{"compound": "cubic Ag2MgNiF6", "space_group": "Fm-3m, #225", "method": "r2SCAN+U", "remark": "has imaginary modes; without LO-TO splitting", "ω_max(Γ) [cm⁻¹]": 567}
{"compound": "triclinic La2Mo2O9", "space_group": "P1, #1", "system": "holes in the valence band", "method": "r2SCAN + SOC", "remark": "The holes are so heavy that they may hop rather than move in bands, which the calculation assumes", "max. power factor/τ (T = 300 K) [×10¹⁰ W/(m K² s)]": 8.3, "max. power factor/τ (T = 600 K) [×10¹⁰ W/(m K² s)]": 9.3, "max. power factor/τ (T = 900 K) [×10¹⁰ W/(m K² s)]": 8.9}